Simulation summary

| crystal | symmetry | case | theory | remark | result |
|---|---|---|---|---|---|
| SrP (strontium phosphide) | P-62m, No. 189 | Si substituting for P (site 1 of 2), 1 in 18 | CAM-B3LYP | - | net spin magnetic moment per cell 1 μB; maximum site-projected spin moment 0.165 μB |
| TiIrRhIn intermetallic | I-4m2, No. 119 | Mo substituting for Ti, 1 in 8 | DFT-LDA | doubtful | net spin magnetic moment per cell 0.778 μB |
| ordered In0.625Ga0.375Se | Pm, No. 6 | neutral Ga vacancy (site 1 of 3), 32-atom cell | r2SCAN+D3(BJ) | doubtful | net spin magnetic moment per cell 1 μB |
| lithium chromate | R-3, No. 148 | F substituting for O (site 3 of 4), 1 in 24 | PBEsol+U | - | net spin magnetic moment per cell 0.999 μB; maximum site-projected spin moment 0.955 μB |
| GaSF | - | I substituting for S in a sheet, 1 in 12 | r2SCAN+D4 | doubtful | net spin magnetic moment per cell 0.000 μB; maximum site-projected spin moment 0.000 μB |
| CsCl-type cobalt monosilicide | - | In substituting for Co, 6.25% In | DFT (r2SCAN) | doubtful | net spin magnetic moment per cell 10.74 μB |
| Ba2In2O5 | Ima2 | P substituting for O (site 2 of 3), 1 in 20 | DFT (PBEsol) | - | net spin magnetic moment per cell 1 μB; maximum site-projected spin moment 0.418 μB |
| CsClF2 | R-3m | neutral F vacancy, 32-atom cell | r2SCAN+D4 | - | net spin magnetic moment per cell 1 μB; maximum site-projected spin moment 0.467 μB |
| MoWSTe3 | Cm, No. 8 | vanadium substituting for W, 1 in 4 | DFT (r2SCAN) | doubtful: the moment doesn't fit the electron count, so bands are partly filled on this k-mesh | net spin magnetic moment per cell 0.556 μB; maximum site-projected spin moment 0.374 μB |
| Sr8AuP5 (strontium gold phosphide) | I-4, No. 82 | neutral P vacancy (site 1 of 2), 28-atom cell | r2SCAN+D3(BJ) | - | net spin magnetic moment per cell 1 μB; maximum site-projected spin moment 0.102 μB |
| Sc2CdSnO6 | R3 | neutral Sc vacancy (site 1 of 2), 40-atom cell | LMBJ | - | net spin magnetic moment per cell 3 μB; maximum site-projected spin moment 0.758 μB |
| Li3RuO4 (lithium ruthenium oxide) | P2/c, No. 13 | Cl substituting for O (next to 5 Li and 1 Ru), 1 in 16 | DFT (PBEsol) | - | net spin magnetic moment per cell 1 μB; maximum site-projected spin moment 1.431 μB |
| ordered Cd0.5Zn0.5I2 | P-4m2, No. 115 | Ga substituting for Zn, 1 in 4 | r2SCAN+rVV10 | doubtful: the moment doesn't fit the electron count, so bands are partly filled on this k-mesh | net spin magnetic moment per cell 0.777 μB; maximum site-projected spin moment 0.229 μB |
| cesium auride oxide | P63/mmc, No. 194 | neutral Cs vacancy, 30-atom cell | Hartree-Fock | - | net spin magnetic moment per cell 1 μB; maximum site-projected spin moment 0.399 μB |
| germanium(IV) sulfide | P42/nmc, No. 137 | In substituting for Ge, 1 in 18 | r2SCAN+D3(BJ) | doubtful | net spin magnetic moment per cell 1 μB |
| InGa5S6 (indium gallium sulfide) | P3m1, No. 156 | Zn substituting for In, 1 in 4 | r2SCAN+D3(BJ) | doubtful | net spin magnetic moment per cell 1 μB |
| cesium tellurite | P3, No. 143 | Ga substituting for Te, 1 in 6 | DFT (r2SCAN) | - | net spin magnetic moment per cell 1 μB; maximum site-projected spin moment 0.287 μB |
| ordered Mg0.625Zn0.375O | I4/mmm, No. 139 | Al substituting for Mg (site 2 of 2), 1 in 10 | PBEsol+U | doubtful | net spin magnetic moment per cell 0.001 μB; maximum site-projected spin moment 0.000 μB |
| Cu4Ga3AlO8 (copper gallium aluminum oxide) | P-3m1, No. 164 | N substituting for O (site 1 of 4), 12.5% N | DFT (r2SCAN) | - | net spin magnetic moment per cell 1 μB; maximum site-projected spin moment 0.529 μB |
| Ga4In2P3Sb3 | P3m1, No. 156 | neutral In vacancy (next to 3 P and 1 Sb), 48-atom cell | DFT (r2SCAN) | doubtful: the moment doesn't fit the electron count, so bands are partly filled on this k-mesh | net spin magnetic moment per cell 0.778 μB; maximum site-projected spin moment 0.079 μB |
| ordered ZnSe0.25Te0.75 | P3m1, No. 156 | neutral Zn interstitial, 32-atom cell | TASK | - | net spin magnetic moment per cell 0.000 μB; maximum site-projected spin moment 0.000 μB |
| CsCrTe2 (cesium chromium telluride) | R3m, No. 160 | neutral interstitial F atom, 28-atom cell | r2SCAN+rVV10 | - | net spin magnetic moment per cell 20.05 μB; maximum site-projected spin moment 3.386 μB |
| InGaAl2O6 (indium gallium aluminum oxide) | R3m, No. 160 | Pb substituting for In, 1 in 4 | RS-DDH | doubtful | net spin magnetic moment per cell 0.500 μB; maximum site-projected spin moment 0.151 μB |
| LiNbO3-type magnesium metatitanate | - | Na substituting for Ti, 1 in 8 | DFT (PBEsol) | - | net spin magnetic moment per cell 3 μB; maximum site-projected spin moment 0.536 μB |
| ordered Cd0.5Zn0.5S | Pmm2, No. 25 | P substituting for S (next to 4 Cd), 1 in 12 | M06-SX | doubtful | net spin magnetic moment per cell 0.500 μB; maximum site-projected spin moment 0.122 μB |
| KVCl6 (potassium vanadium chloride) | F-43m, No. 216 | Mo substituting for vanadium, 1 in 4 | r2SCAN+rVV10 | - | net spin magnetic moment per cell 1 μB; maximum site-projected spin moment 0.566 μB |
| orthorhombic perovskite strontium hafnate | Pnma, No. 62 | K substituting for Sr, 1 in 8 | AM05 | doubtful | net spin magnetic moment per cell 0.056 μB; maximum site-projected spin moment 0.005 μB |
| Cs2PoBr6 | Fm-3m, No. 225 | Al substituting for Po, 1 in 4 | DFT (r2SCAN) | - | net spin magnetic moment per cell 1 μB; maximum site-projected spin moment 0.116 μB |
| CaZrSi2O7 | C2 | B substituting for Si, 1 in 6 | mTASK | - | net spin magnetic moment per cell 1 μB; maximum site-projected spin moment 0.719 μB |
| galena (lead(II) sulfide) | Fm-3m, No. 225 | Sb substituting for S, 6.25% Sb | B3PW91 | - | net spin magnetic moment per cell 1 μB; maximum site-projected spin moment 0.290 μB |
| pyrochlore Mn2Sc2O7 | - | Re substituting for Mn, 1 in 8 | DFT (r2SCAN) | - | net spin magnetic moment per cell 24 μB; maximum site-projected spin moment 2.771 μB |
| Sr3ScRhO6 (strontium scandium rhodium oxide) | R-3c, No. 167 | Na substituting for Sr, 1 in 12 | r2SCAN+D3(BJ)-ATM | - | net spin magnetic moment per cell 1 μB; maximum site-projected spin moment 0.143 μB |